SiO2(101) (α-cristobalite, 4.9 single silanols/nm²), reaction O-SiH2(NEt2)* + NH2 → O-SiH2(NEtCHMe)* + NH3 (hydrogen abstraction by a radical; following O-H* + SiH2(NEt2)2 → O-SiH2(NEt2)* + HNEt2; the grafted Si is bonded to one O of the surface), 1.63 nm² supercell / transition-state theory on HSE06-D3(BJ)//r2SCAN+rVV10 with a CCSD(T) cluster correction (remark: not checked against measurements; depends by tenths of an eV on whether the radical is hydrogen-bonded; depends on whether the radical takes a hydrogen bond) / log10 of the rate constant of crossing the barrier in s⁻¹ (from the adsorbed state, 300 °C) 8.2 / log10 of the rate constant of crossing the barrier in s⁻¹ (from the adsorbed state, 400 °C) 9.0